Calculated properties

- α-cristobalite SiO₂(101) surface with 4.9 single silanol groups/nm², reaction O-Si(SiCl3)Cl2* + H2O + NH3 → O-Si(SiCl3)Cl(OH)* + NH3·HCl (co-reactant's ligand exchange; following O-H* + Si2Cl6 → O-Si(SiCl3)Cl2* + HCl; the grafted Si is bonded to one O of the surface; SiCl3 = trichlorosilyl), cell area 1.63 nm²: transition-state theory on HSE06-D3(BJ)//r²SCAN+rVV10 with a CCSD(T) cluster correction (remark: r2SCAN+rVV10 missed its lab check on barriers; the products lie above the transition state) log10 of the rate constant of crossing the barrier in s⁻¹ (from the adsorbed state, 100 °C) 8.9, log10 of the rate constant of crossing the barrier in s⁻¹ (from the adsorbed state, 200 °C) 9.6, log10 of the rate constant of crossing the barrier in s⁻¹ (from the adsorbed state, 300 °C) 10.1, log10 of the rate constant of crossing the barrier in s⁻¹ (from the adsorbed state, 400 °C) 10.4